First-principles data

| compound | space group | theory | theoretical band gap E$_{g}$ [eV] |
|---|---|---|---|
| monoclinic LiO$_{8}$P$_{2}$V | P2$_{1}$/c, no. 14 | GW (G₀W₀@r2SCAN) | 4.2 |